initially adsorbate-free p(2×2) asymmetric-dimer Si(100) slab with F added at an areal density of 13.5 nm⁻², one impact of a neutral 50 eV Ar atom, incident along the normal, aimed at a point 0.1 Å from the middle of the widest gap between the top atoms, on a line that passes 1.44 Å from F 0.5 Å below the top and 0.89 Å from Si 3.5 Å below the top, slab at 0 K, depths below the host's highest atom, negative above it
functional: r2SCAN molecular dynamics
remark: the slab is thin for this impact; one trajectory, not a mean
projectile depth after 26.8 fs: 0.88 Å
projectile depth after 31.4 fs: 1.51 Å
projectile depth after 39 fs: 2.35 Å
projectile depth after 95.3 fs: 3.22 Å
projectile depth after 221.3 fs: 4.34 Å
projectile depth after 347.3 fs: 4.16 Å